{"formula": "Pd5AuP", "sg": "P4/mmm, No. 123", "xc": "DFT-r2SCAN", "remark": "metallic, and in good metals electrons carry most of the heat", "ratio of bulk modulus to shear modulus": 3.45, "longitudinal speed of sound [km s⁻¹]": 4.53, "v_t [km s⁻¹]": 2.07, "v_m [km s⁻¹]": 2.33, "Debye temperature [K]": 279, "lower limit of lattice thermal conductivity [W/m·K]": 0.78}
{"formula": "NbW2MoB4", "sg": "Amm2, No. 38", "xc": "DFT-r2SCAN", "remark": "metallic, and in good metals electrons carry most of the heat", "Wiedemann–Franz electronic thermal conductivity at room temperature [W/m·K]": 48, "ratio of bulk modulus to shear modulus": 1.56, "longitudinal speed of sound [km s⁻¹]": 7.18, "v_t [km s⁻¹]": 4.22, "v_m [km s⁻¹]": 4.68, "Debye temperature [K]": 635, "lower limit of lattice thermal conductivity [W/m·K]": 1.8}
{"formula": "Ni5Al3Si2", "sg": "Cmcm, No. 63", "xc": "DFT-r2SCAN", "average Bader volume per Ni atom [Å3]": 15.3, "average Bader volume per Al atom [Å3]": 6.2, "average Bader volume per Si atom [Å3]": 13.1}
{"formula": "Ti6CN", "sg": "P-31c, No. 163", "xc": "DFT-r2SCAN", "DOS at the Fermi level [per eV per atom]": 0.75}